Calculated properties

rev-vdW-DF2 predicts that N(CH₃)₂ adsorbed on Si-terminated TiSi₂(111) (Strukturbericht C54) has a net adsorbate charge (Bader partitioning of the electron density) of -0.75 e, a work function change upon adsorption at one adsorbate per 1.36 nm² of -0.45 eV and a highest harmonic vibrational frequency of the adsorbate of 3020 cm^-1.
rev-vdW-DF2 gives atomic Rh adsorbed on Si-terminated MnP-type RhSi(011) (axes b < a < c) a net adsorbate charge (Bader partitioning of the electron density) of -0.63 e, a work function change upon adsorption at one adsorbate per 1.58 nm² of -0.10 eV and a highest harmonic vibrational frequency of the adsorbate of 190 cm^-1.
r2SCAN+rVV10 predicts that PhSH adsorbed on bare Co(0001) (coverage 1.19 per nm², intact) (remark: at best metastable, as a reacted form is lower in r2SCAN+rVV10) has a Bader net charge on the adsorbed molecule or its fragments of -0.80 e, a Φ(with adsorbate) − Φ(without adsorbate) of -1.62 eV and an absolute Hirshfeld spin moment of the adsorbate of 0.33 μ_B.
r2SCAN+rVV10 gives octafluorocyclobutane adsorbed on bare Ir(111) (non-dissociative adsorption, θ = 0.98 nm⁻²) a Bader net charge on the adsorbed molecule or its fragments of -0.07 e and a Φ(with adsorbate) − Φ(without adsorbate) of -0.20 eV.
r2SCAN+rVV10 gives BF3 adsorbed on fluorinated monoclinic HfO2(-111), with 18.3 F per nm² (coverage 0.76 per nm², intact) (remark: the surface is metastable, as it has a lower form; a bond of the surface opens) a Bader net charge on the adsorbed molecule or its fragments of 0.02 e and a vacuum level shift upon adsorption of 0.47 eV.
rev-vdW-DF2 gives COOH on the (111) surface of rhodium precovered with 6.0 CO species per nm² (periodic surface cell of 1.01 square nanometres) a net adsorbate charge (Bader partitioning of the electron density) of -0.13 e, a change in surface work function after adsorption of -0.21 eV and a highest harmonic vibrational frequency of the adsorbate of 3348 cm^-1.
r2SCAN+rVV10 predicts that dicobalt hexacarbonyl tert-butylacetylene adsorbed on dried amorphous SiO2, with strained, exposed Si and 1.4 free OH per nm² (non-dissociative adsorption, θ = 0.69 nm⁻²) (remark: one small patch, and a learned potential made the glass; the surface is metastable, as it has a lower form) has a Bader net charge on the adsorbed molecule or its fragments of 0.00 e and a vacuum level shift upon adsorption of -0.50 eV.
r2SCAN+rVV10 predicts that CH₄ on an initially clean (111) surface of Cu₂O (non-dissociative adsorption, θ = 0.81 nm⁻²) (remark: distant slab atoms move, so it may depend on the cell's size; the surface is metastable, as it has a lower form) has a Bader net charge on the adsorbed molecule or its fragments of 0.04 e and a vacuum level shift upon adsorption of -0.55 eV.